Mn2Co2SiGe [P-3m1], 2 + 2 superlattice by LDA → magnetocrystalline anisotropy per volume (positive for an easy axis) -0.181 MJ/m³, orbital moment of the most magnetic element 0.016 μB, Poisson's ratio (Hill average) 0.341, longitudinal speed of sound in a polycrystal 6.388 km/s, transverse speed of sound in a polycrystal 3.138 km/s, elastic Debye temperature 473.1 K